Q: What does DFT (LDA) give for the (100) surface of Rb2MgHF3 [Immm] (6.1 Å film) (remark: doubtful: it includes the strain energy of another functional's geometry)?
A: The surface energy is 0.49 J/m².